First-principles data

| Crystal | Space group | System | Functional | Result |
|---|---|---|---|---|
| tetragonal Ti4ZnAl11 | No. 99 | vanadium dopant on a Ti site (site 1 of 4), 12.5% V | r²SCAN | density of states within about 0.4 eV of the Fermi level 0.347 states/eV per atom |
| YB | R-3m | Cl substituting for B, 1 in 14 | SCAN+rVV10 | density of states within about 0.4 eV of the Fermi level 0.597 states/eV per atom |
| cubic SrLaAuIn | No. 216 | Ca dopant on a La site, 1 in 8 | WC | density of states within about 0.4 eV of the Fermi level 0.679 states/eV per atom |
| orthorhombic Ti5Al11 | No. 25 | - | GGA-PBEsol | density of states within about 0.4 eV of the Fermi level 0.689 states/eV per atom |
| rhombohedral PtPd3Al3Ge | No. 146 | In dopant on a Pd site, 1 in 12 | r2SCAN+SOC | density of states within about 0.4 eV of the Fermi level 0.293 states/eV per atom |
| trigonal K2MgCoH6 | No. 147 | neutral missing K atom, 30-atom cell | HSEsol | density of states within about 0.4 eV of the Fermi level 0.186 states/eV per atom |
| B2 RuAl | Pm-3m | - | optB88-vdW+U | density of states within about 0.4 eV of the Fermi level 0.754 states/eV per atom |
| cubic CoPt7 | No. 225 | Cu dopant on a Co site, 1 in 4 | HSE | density of states within about 0.4 eV of the Fermi level 0.612 states/eV per atom; spin polarisation near the Fermi level -25.61 %; largest spin moment on one atom 2.537 μB |
| NbTi5O12 | C2/m | neutral Ti vacancy (site 2 of 3), 36-atom cell | HISS | density of states within about 0.4 eV of the Fermi level 0.243 states/eV per atom |
| tetragonal MgSc2Al9 | No. 123 | - | BEEF-vdW | density of states within about 0.4 eV of the Fermi level 0.382 states/eV per atom |
| rhombohedral Sc4RhPd2Au | No. 166 | neutral missing Rh atom, 32-atom cell | r²SCAN | density of states within about 0.4 eV of the Fermi level 0.637 states/eV per atom |
| Sc3As2 | Pnma | - | rMS-RPBEl | density of states within about 0.4 eV of the Fermi level 0.732 states/eV per atom |
| orthorhombic HfWSi | No. 62 | Re dopant on a W site, 1 in 8 | r²SCAN | density of states within about 0.4 eV of the Fermi level 0.415 states/eV per atom |
| monoclinic In3AlN3As | No. 6 | neutral missing In atom (site 3 of 3), 32-atom cell | HSE | density of states within about 0.4 eV of the Fermi level 0.132 states/eV per atom |
| Hf4ZrS8Te2 | P3m1 | - | r2SCAN+SOC | density of states within about 0.4 eV of the Fermi level 0.213 states/eV per atom |
| orthorhombic Ba2Mn2CoNiP4 | No. 21 | - | HSE | density of states within about 0.4 eV of the Fermi level 0.267 states/eV per atom; highest zone-centre vibration of the computed cell 422.7 cm⁻¹; energy of mixing from BaMnCoP2 and BaMnNiP2 in the I-4m2 structure -9.597 meV/atom |